{"formula": "perovskite PbTiO3", "case": "(001) film at -1% biaxial strain, space group P4mm, pseudocubic axes a ≤ b", "xc": "r2SCAN+rVV10", "remark": "not checked against measurements; functionals give different space groups", "average polar displacement of Ti along a [Å]": 0.000, "average polar shift of Ti in the b direction [Å]": 0.000, "average c-axis polar displacement of titanium atoms [Å]": 0.274}
{"formula": "(001)-oriented SrTiO3/LaAlO3 perovskite superlattice", "case": "alternating 3 and 1 cation layers, zero stress, space group P4bm, pseudocubic axes with a ≤ b", "xc": "LDA", "remark": "not checked against measurements; omits the quantum motion that keeps real SrTiO3 non-polar", "average polar displacement of Ti along a [Å]": 0.000, "average polar shift of Ti in the b direction [Å]": 0.000, "average c-axis polar displacement of titanium atoms [Å]": 0.065, "point-charge polarization with formal ionic charges [μC/cm2]": 5.6}
{"formula": "rutile-structured TiO2 with 2 strontium substituted for titanium and 2 missing oxygen atoms per 8 formula units", "case": "most stable configuration found, cell and ions fully relaxed, P1 symmetry, ideal rutile axes (a ≤ b)", "xc": "LDA", "remark": "not checked against measurements; the rutile cell is probably only metastable; the rutile cell is partly reconstructed; functionals give different forms of the rutile cell; undoped rutile TiO2 comes out much too soft; includes local shifts around the defects", "average polar displacement of Ti along a [Å]": 0.013, "average polar shift of Ti in the b direction [Å]": 0.000, "average c-axis polar displacement of titanium atoms [Å]": 0.052, "point-charge polarization with formal ionic charges [μC/cm2]": 18.5}
{"formula": "rutile TiO2 with 1 Ti replaced by Y and 1 O by F in a supercell of 16 formula units", "case": "most stable of the configurations tested, unstressed, monoclinic Cm, axes as in ideal rutile with a ≤ b", "xc": "PBEsol", "remark": "not checked against measurements; the rutile cell can't hold a distortion that may lower it; functionals disagree on how polar it is; undoped rutile TiO2 comes out much too soft; includes local shifts around the defects", "average polar displacement of Ti along a [Å]": 0.011, "average polar shift of Ti in the b direction [Å]": 0.011, "average c-axis polar displacement of titanium atoms [Å]": 0.054}
{"formula": "anatase TiO2 co-doped with 1 La and 1 P on Ti sites per 8 formula units", "case": "lowest-energy configuration found, zero stress, space group P1, axes of the ideal anatase cell with a ≤ b", "xc": "r2SCAN+rVV10", "remark": "not checked against measurements; the anatase cell is probably only metastable; the anatase cell is partly reconstructed; includes local shifts around the defects", "average polar displacement of Ti along a [Å]": 0.095, "average polar shift of Ti in the b direction [Å]": 0.069, "average c-axis polar displacement of titanium atoms [Å]": 0.039, "point-charge polarization with formal ionic charges [μC/cm2]": 62.8}
{"formula": "perovskite SrTiO3 with 4 Ca for Sr in 8 formula units", "case": "one quasi-random cell, (001) film at -1% biaxial strain, space group Pm, pseudocubic axes a ≤ b", "xc": "LDA", "remark": "not checked against measurements; the perovskite cell's tilts and polarity may come from its cation order; for one orientation of the dopants; omits the quantum motion that keeps real SrTiO3 non-polar; includes local shifts around the defects", "average polar displacement of Ti along a [Å]": 0.000, "average polar shift of Ti in the b direction [Å]": 0.010, "average c-axis polar displacement of titanium atoms [Å]": 0.088}
{"formula": "SrTiO3 in the perovskite structure with 1 Zn and 2 La substituting for Ti and Sr, respectively, per 8 f.u.", "case": "lowest-energy config. found, stress = 0, SG P1, pseudocubic a ≤ b ≤ c", "xc": "r2SCAN+rVV10", "remark": "not checked against measurements; omits the quantum motion that keeps real SrTiO3 non-polar; includes local shifts around the defects", "average polar displacement of Ti along a [Å]": 0.041, "average polar shift of Ti in the b direction [Å]": 0.029, "average c-axis polar displacement of titanium atoms [Å]": 0.047}
{"formula": "rutile-type TiO2 with 2 substitutional Y on the Ti sublattice and 2 interstitial H per 8-formula-unit cell", "case": "lowest arrangement found, stress-free, space group Ima2, the ideal rutile cell's axes a ≤ b", "xc": "LDA", "remark": "not checked against measurements; undoped rutile TiO2 comes out much too soft; includes local shifts around the defects", "average polar displacement of Ti along a [Å]": 0.028, "average polar shift of Ti in the b direction [Å]": 0.028, "average c-axis polar displacement of titanium atoms [Å]": 0.000, "point-charge polarization with formal ionic charges [μC/cm2]": 4.4}
{"formula": "perovskite-type SrTiO3", "case": "(001) thin film with in-plane lattice fixed to that of CaRuO3, I4cm structure, pseudocubic frame with a ≤ b", "xc": "PBEsol", "remark": "not checked against measurements; omits the quantum motion that keeps real SrTiO3 non-polar", "average polar displacement of Ti along a [Å]": 0.000, "average polar shift of Ti in the b direction [Å]": 0.000, "average c-axis polar displacement of titanium atoms [Å]": 0.118}
{"formula": "rutile TiO2 with 2 Nd for Ti and 1 O vacancy in 12 formula units", "case": "lowest arrangement found, stress-free, space group P1, the ideal rutile cell's axes a ≤ b", "xc": "r2SCAN+rVV10", "remark": "not checked against measurements; the rutile cell is partly reconstructed; the rutile cell can't hold a distortion that may lower it; an anion lies between two sites, so this means little; undoped rutile TiO2 comes out much too soft; includes local shifts around the defects", "average polar displacement of Ti along a [Å]": 0.076, "average polar shift of Ti in the b direction [Å]": 0.081, "average c-axis polar displacement of titanium atoms [Å]": 0.019}
{"formula": "perovskite CaTiO3 with 3 Ti replaced by Sn in a supercell of 8 formula units", "case": "single SQS, zero stress, space group P1, pseudocubic axes with a ≤ b ≤ c", "xc": "LDA", "remark": "not checked against measurements; includes local shifts around the defects", "average polar displacement of Ti along a [Å]": 0.022, "average polar shift of Ti in the b direction [Å]": 0.017, "average c-axis polar displacement of titanium atoms [Å]": 0.025}
{"formula": "rutile-structured TiO2 with Ti-site co-substitution of 1 Al and 1 Ta per 8-f.u. supercell", "case": "(001) epilayer, -2% biaxial strain, most stable atomic arrangement identified, sp. gr. Cm, ideal rutile crystal axes chosen so that a ≤ b", "xc": "r2SCAN+rVV10", "remark": "not checked against measurements; undoped rutile TiO2 comes out much too soft; includes local shifts around the defects", "average polar displacement of Ti along a [Å]": 0.011, "average polar shift of Ti in the b direction [Å]": 0.011, "average c-axis polar displacement of titanium atoms [Å]": 0.033}
{"formula": "rutile-type TiO2 with 1 substitutional Pb on the Ti sublattice and 2 interstitial H per 8-formula-unit cell", "case": "most stable of the configurations tested, unstressed, monoclinic Cm, axes as in ideal rutile with a ≤ b", "xc": "PBEsol", "remark": "not checked against measurements; undoped rutile TiO2 comes out much too soft; includes local shifts around the defects", "average polar displacement of Ti along a [Å]": 0.008, "average polar shift of Ti in the b direction [Å]": 0.024, "average c-axis polar displacement of titanium atoms [Å]": 0.000, "point-charge polarization with formal ionic charges [μC/cm2]": 2.5}
{"formula": "anatase TiO2 with 1 In for Ti and 1 Cl for O in 8 formula units", "case": "lowest arrangement found, stress-free, space group P1, the ideal anatase cell's axes a ≤ b", "xc": "LDA", "remark": "not checked against measurements; functionals give different forms of the anatase cell; functionals disagree on how polar it is; one mode may be slightly unstable; includes local shifts around the defects", "average polar displacement of Ti along a [Å]": 0.061, "average polar shift of Ti in the b direction [Å]": 0.039, "average c-axis polar displacement of titanium atoms [Å]": 0.009}
{"formula": "rutile-structured TiO2 with 2 aluminum substituted for titanium and 1 missing oxygen atom per 8 formula units", "case": "(001) epilayer, -1% biaxial strain, most stable atomic arrangement identified, sp. gr. Cm, ideal rutile crystal axes chosen so that a ≤ b", "xc": "PBEsol", "remark": "not checked against measurements; undoped rutile TiO2 comes out much too soft; includes local shifts around the defects", "average polar displacement of Ti along a [Å]": 0.038, "average polar shift of Ti in the b direction [Å]": 0.038, "average c-axis polar displacement of titanium atoms [Å]": 0.047, "point-charge polarization with formal ionic charges [μC/cm2]": 12.8}
{"formula": "rutile TiO2 with 1 Ti replaced by Al and 1 O by F in a supercell of 8 formula units", "case": "coherent (110) epitaxy on MoO2, most stable of the configurations tested, P1, ideal rutile setting with a ≤ b", "xc": "LDA", "remark": "not checked against measurements; undoped rutile TiO2 comes out much too soft; includes local shifts around the defects", "average polar displacement of Ti along a [Å]": 0.030, "average polar shift of Ti in the b direction [Å]": 0.024, "average c-axis polar displacement of titanium atoms [Å]": 0.037}